First-principles data

Compound, Symmetry, System, Theory, Remark, Result
tetragonal InIr2Ti, No. 139, "In_Ti×, 32-atom cell", HSE06, "doubtful: the average over energy may be far from the value at the Fermi level itself, and can even change the other way", "near-Fermi-level density of states (DOS, window half-width ≈ 0.4 eV) 0.218 states/eV per atom"
trigonal Cu4AgNi, No. 164, -, HSE06, -, calculated band gap E_g 0.0 eV